Compound  Space group  Case  Method  Long-time d-shell moment in the paramagnet (maximum over sites) [μB]  Maximum instantaneous local moment of a d shell [μB]
LuCoGaO4  Cm  at 6 GPa  PBEsol+DMFT  2.856  2.882